Calculated properties

## TiB2 [P6/mmm], Cl trapped at a vacancy of Ti
RPBE on rescaled r²SCAN geometries results
remark: not checked against measurements
log10 of the vacancies per host atom needed to trap half of the Cl (100 °C): -89.9
log10 of the vacancies per host atom needed to trap half of the Cl (400 °C): -50.5
log10 of the vacancies per host atom needed to trap half of the Cl (800 °C): -32.2

## HfN [Fm-3m], Cl trapped at a vacancy of Hf
r²SCAN+rVV10 on rescaled r²SCAN geometries results
remark: not checked against measurements; the small cell strains the interstitial, raising its energy
log10 of the vacancies per host atom needed to trap half of the Cl (100 °C): -55.7
log10 of the vacancies per host atom needed to trap half of the Cl (400 °C): -31.1
log10 of the vacancies per host atom needed to trap half of the Cl (800 °C): -19.7

## cobalt monosilicide [P213], Cl bound to the Si vacancy
PBEsol on rescaled r²SCAN geometries results
remark: not checked against measurements; the small cell strains the interstitial, raising its energy
log10 of the vacancies per host atom needed to trap half of the Cl (100 °C): -95.6
log10 of the vacancies per host atom needed to trap half of the Cl (400 °C): -53.2
log10 of the vacancies per host atom needed to trap half of the Cl (800 °C): -33.5